{"formula": "rhombohedral Na2LiMgB6C6", "sg": "R3", "xc": "DFT-r2SCAN", "rigidity modulus [GPa]": 85, "Young's modulus E [GPa]": 213}
{"formula": "monoclinic Fe3Ni3B2", "sg": "P21", "xc": "r2SCAN+DMFT at 600 K with a fixed double counting", "relative resistivity variation (assumed scattering rate 1/τ → 0.1/τ) [%]": 2, "paramagnetic PF (DMFT, 600 K) [μW/(cm K²)]": 0.2, "electronic thermal conductivity at 600 K from DMFT [W/m·K]": 10.9}
{"formula": "wurtzite-derived beryllium silicon nitride", "xc": "DFT-HSE06", "calculated smallest valence-to-conduction band separation at the same k-point [eV]": 6.66, "density [g/cm3]": 3.26, "E_compound − E_competing phases [meV/atom]": -140, "measured": "density = 3.24 g/cm³ (298 K, X-ray)"}
{"formula": "Rh2WO6", "sg": "P42/mnm", "xc": "r2SCANh", "magnetization M [μB per atom]": 0.00}
{"formula": "BaSeF", "sg": "C2/m", "case": "anion: Se", "xc": "DFT-r2SCAN", "hydrolysis energy (forming H2Se) [eV per H₂O]": 0.39}
{"formula": "orthorhombic YAlSi", "sg": "Cmcm", "case": "spin-orbit: if heavy", "xc": "phonons alone in r2SCAN, at 300 K", "ρph(300 K) [micro-ohm cm]": 15.71, "r2SCAN electron mean free path at 300 K, including any spin-orbit correction [nm]": 13.6}
{"formula": "tetragonal Na2MgSi", "sg": "P4/nmm", "xc": "perturbation theory (r2SCAN)", "electronic relative permittivity εel provided to AMSET": 13.6}
{"formula": "monoclinic ordered Au3Sn3.5Si1.5P6", "sg": "C2", "xc": "perturbation theory (r2SCAN)", "electronic relative permittivity εel provided to AMSET": 25.4}
{"formula": "tetragonal HfZnGa2", "sg": "P4/mmm", "xc": "DFT-r2SCAN", "magnetization M [μB per atom]": 0.00}
{"formula": "monoclinic ordered PbHf0.5Ti0.5O3", "sg": "P21/c", "xc": "DFT-r2SCAN", "magnetization M [μB per atom]": 0.00}
{"formula": "rhombohedral Al6C3N2", "sg": "R-3m", "xc": "r2SCAN+rVV10", "magnetization M [μB per atom]": 0.00}
{"formula": "BaAcN4", "sg": "C2/m", "xc": "DFT-r2SCAN", "enthalpy of formation [eV atom⁻¹]": -0.75}
{"formula": "monoclinic MgAl2HfN4", "sg": "Pc", "xc": "DFT-r2SCAN", "density [g/cm3]": 5.42, "E_compound − E_competing phases [meV/atom]": 105, "cohesive energy of the solid [eV atom⁻¹]": 5.85}
{"formula": "tetragonal AgCuAl2Se4", "sg": "I-42m", "xc": "strained cells' levels (r2SCAN, without spin-orbit coupling)", "deformation potential constant E1 for electrons [eV]": 5.6}
{"formula": "tetragonal Nb5Cu2Si", "sg": "I4/mcm", "xc": "DFT-r2SCAN", "density [g/cm3]": 8.11, "E_compound − E_competing phases [meV/atom]": 69, "cohesive energy of the solid [eV atom⁻¹]": 5.74, "Fermi-level density of states [per eV per atom]": 0.90}
{"formula": "orthorhombic Al5RhTe3O18", "sg": "Cmm2", "case": "(131)-oriented surface", "xc": "DFT-r2SCAN", "specific surface energy [J/m²]": 1.58}
{"formula": "cubic Ca3MgTe4", "sg": "Pm-3m", "xc": "DFT-HSE06", "calculated energy band gap [eV]": 0.98}
{"formula": "tetragonal Bi2MgO4", "sg": "P42/mbc", "xc": "r2SCAN+rVV10", "density [g/cm3]": 7.60, "E_compound − E_competing phases [meV/atom]": 23, "cohesive energy of the solid [eV atom⁻¹]": 4.42}
{"formula": "2H-LiNbS2", "xc": "DFT-r2SCAN", "magnetization M [μB per atom]": 0.00}
{"formula": "monoclinic sodium yttrium bromide", "sg": "P21/c", "xc": "DFT-r2SCAN", "calculated smallest valence-to-conduction band separation at the same k-point [eV]": 4.83}
{"formula": "tetragonal Ta3ReC2", "sg": "P4mm", "xc": "DFT-r2SCAN", "signed spin polarisation of the current (majority +, minority −) [%]": 0.00, "smallest principal plasma frequency [eV]": 5.29, "ωp (maximum over directions) [eV]": 5.33, "resistivity scaling figure of merit ρ0 × λ [10⁻¹⁶ Ω m²]": 9.9, "ρλ figure of merit along the optimum axis [10⁻¹⁶ Ω m²]": 9.6, "ρ0λ along the worst transport axis [10⁻¹⁶ Ω m²]": 10.0}
{"formula": "cubic CuSeS", "sg": "P213", "xc": "DFT-r2SCAN", "enthalpy of formation [eV atom⁻¹]": -0.14}
{"formula": "orthorhombic Ni2Al3Ge", "sg": "Pnma", "xc": "DFT-r2SCAN", "cell volume per atom [A^3/atom]": 14.7}
{"formula": "rhombohedral Li3Nb3MoRu4Ge4", "sg": "R3m", "xc": "DFT-HSE06", "calculated smallest valence-to-conduction band separation at the same k-point [eV]": 0.66, "E_compound − E_competing phases [meV/atom]": 11}